Compound  Symmetry  lab value  Functional  Lattice parameter a [Å]
fcc Ca  Fm-3m  a = 5.588 Å (α, cF4, 298 K)  GGA-PBEsol  5.4549